Zn2NI (P3m1, trigonal) | PBE+D3(BJ) | wavenumber of the lowest-lying optical phonon at the Brillouin zone centre (negative if imaginary): 60.35 cm⁻¹
ordered Ge1.5Si1.5N4 (Cc, monoclinic) | PBE (remark: doubtful) | directional harmonic mean hole mass ⟨1/mh*⟩⁻¹: 1.400 mₑ
MgAgAs-type PtTiGe | GLLB-SC | calculated band gap Eg: 1.5 eV
FeIr2Ni (P4/mmm) | LAK | calculated band gap Eg: 0.0 eV
FeRu (Pm-3m, cubic) | PBE | volume per atom: 13 Å³/atom
Sn2ZnNi (P-3m1, trigonal), -1% equibiaxial strain in (11-20) | PBEsol | mean density of states in a window of roughly ±0.2 eV centred on EF: 0.378 states/eV per atom | ⟨vF⟩: 9.049 10⁵ m/s | E(ε) − E(0): 1.708 meV per atom | average in-plane stress (tensile positive): -1.448 GPa
Ir3Pt (Pm-3m), on the lattice of Ni3Pt | WC | calculated band gap Eg: 0.0 eV
Mo2Ti2C3Si (P6_3/mmc, hexagonal), -1.6% equibiaxial strain in (0001) | PBE | volume per atom: 11 Å³/atom
TiZrCaPbO6 (F-43m, cubic) | PBEsol | electron band mass: 0.63 mₑ
CuPbPF (P4/mmm, tetragonal) | PET-MAD-S 1.6 (machine-learned potential) | VRH shear modulus G: 28.84 GPa | Hill-averaged Young's modulus: 75.18 GPa | elastic stiffness c11: 72.45 GPa | elastic stiffness c12: 38.85 GPa | elastic stiffness c13: 33.16 GPa | elastic stiffness c33: 307.6 GPa
Ta4Fe2S5Se5 (Cm, monoclinic), magnetic moments reversed on every other (001) plane | LDA (remark: doubtful: it includes the strain energy of another functional's geometry) | relative energy vs. the run started from ferromagnetic order: -2.42 meV per Fe atom
W2SSe3 (Pmn21), -2.25% biaxial strain in the (001) plane, other dimensions held | r²SCAN | calculated smallest direct gap: 1.127 eV
Nb2TaSe6 (C2/m, monoclinic), -3% equibiaxial strain in (001) | PBE+D3(BJ) | unit-cell parameter a: 17.36 Å | b-axis lattice constant: 3.327 Å | unit-cell parameter c: 6.226 Å | volumetric mass density: 7.764 g cm⁻³ | mean nearest-neighbour distance: 2.563 Å | shortest Nb nearest-neighbour distance: 2.556 Å
antifluorite Rb2Se (Fm-3m, cubic) | LDA | electron band mass: 0.29 mₑ
CoIrRuW (Pmmm, orthorhombic), uniaxially strained by +1.5% along [100], zero transverse strain | PBEsol (remark: without LO-TO splitting) | highest-frequency Γ mode without LO–TO splitting: 214 cm⁻¹
β1-ZnPd, uniaxially strained by +2% along [100], zero transverse strain | PBEsol | wavenumber of the lowest-lying optical phonon at the Brillouin zone centre (negative if imaginary): 171.8 cm⁻¹
Pb2TiVO6 (P4/mmm) | PBEsol | heat of formation: -2.2 eV atom⁻¹
PtAl7 (Cmmm) | PBE | volume per atom: 16 Å³/atom
orthorhombic Sn2Ni3 | PET-MAD-S 1.6 (machine-learned potential) | volume per atom: 15 Å³/atom
NiPO4 (P3_121, trigonal) | B3LYP | calculated band gap Eg: 2.3 eV
L12 Ni3Cu, under an applied pressure of 6 GPa | PBEsol (remark: without LO-TO splitting) | highest-frequency Γ mode without LO–TO splitting: 312 cm⁻¹
Sn2HfBa3O9 (P4/mmm, tetragonal), -3% equibiaxial strain in (001) | PET-OMat-S (machine-learned potential) | E(ε) − E(0): 27.31 meV per atom | average in-plane stress (tensile positive): -10.51 GPa
CoCu3 (R-3m) | PET-OMat-S (machine-learned potential) | volume per atom: 12 Å³/atom
MnSe2 (Pa-3, cubic), magnetic ordering: ferromagnetic | PBE | magnetic moment: 0.3 μB/atom [experimental value: MnSe2 (P-3m1): saturation moment per atom 1.3 μB (monolayer, film, approximate, MBE-grown on GaSe-seeded GaAs)]